First-principles data

We ran HSE12s on cubic IrRh3 intermetallic (Pm-3m) and found that its theoretical energy band gap is 0.00 eV.

We ran HSE06 on cubic scandium manganese sulfide ScMn3S4 (Pm-3m) (remark: not the ground state) and found that its theoretical energy band gap is 0.00 eV.

We ran LDA on a (11-20)-oriented surface of trigonal AlNbCN (P3m1) (slab thickness = 9.7 Å) and found that its theoretical energy band gap is 0.00 eV.

We ran HSE06 on a (110)-oriented surface of full-Heusler HfNi2Sn (Fm-3m) (slab thickness = 11.0 Å) and found that its theoretical energy band gap is 0.00 eV. Experimentally, bulk HfNi2Sn (Heusler, Fm-3m) has a band gap of 0 eV (a metal, no gap).

We ran optB88-vdW on a 2D sheet of orthorhombic NaH3O2 (Pbca) (2-layer) and found that its theoretical energy band gap is 4.63 eV.

We ran HSE06 on a (110)-oriented surface of monoclinic potassium plutonium chloride K2PuCl6 (C2/m) (slab thickness = 11.7 Å) and found that its theoretical energy band gap is 3.29 eV.

When triclinic PbCdBr2I2 (P-1) is calculated with HSE06, the theoretical energy band gap is 3.36 eV.

We ran r²SCAN on Hf5MoCu2 (Fmmm) and found that its theoretical energy band gap is 0.00 eV.

When a (0001)-oriented surface of rhombohedral Rh3In4 intermetallic (R-3m) (slab thickness = 21.7 Å) is calculated with LDA (VWN), the theoretical energy band gap is 0.00 eV.

When In3GaSe3S (Pm) is calculated with TM, the theoretical energy band gap is 0.85 eV.

We ran PBEsol on the (100) surface of BaZn2Si2 (I4/mmm) (4.4 Å film) and found that its theoretical energy band gap is 0.00 eV.

We ran HSE12s on monoclinic Au2Ag3 intermetallic (C2/m) and found that its theoretical energy band gap is 0.00 eV.

When a (100)-oriented surface of ramsdellite titanium dioxide (Pnma) (slab thickness = 14.1 Å) is calculated with HSE06, the theoretical energy band gap is 4.30 eV. Measurements on bulk TiO2 (anatase, I41/amd) find a band gap of 3.23 eV.

We ran HSE06 on triclinic CsHg2TlTeSe3 (P1) and found that its theoretical energy band gap is 2.04 eV.

When a (001)-oriented surface of K2NiF4-type distrontium ruthenate (slab thickness = 12.7 Å) is calculated with HSE06, the theoretical energy band gap is 0.00 eV.

When the (010) surface of BaCo2Ga5 (Immm) (6.9 Å film) is calculated with HSE06, the theoretical energy band gap is 0.00 eV.